According to r2SCAN+rVV10, a single Cr adatom supported on a MoTe₂ monolayer sheet (remark: the program warned about an electronic state) has a nearest-neighbour distance to Te at the preferred adsorption site of 2.75 angstrom, a height above the topmost atom of the clean surface at the most stable adsorption site of 1.78 angstrom, a Bader charge at the most stable site of 0.49 e and an adatom local spin magnetic moment, magnitude, by Hirshfeld analysis at the energetically most favourable site of 4.81 μ_B.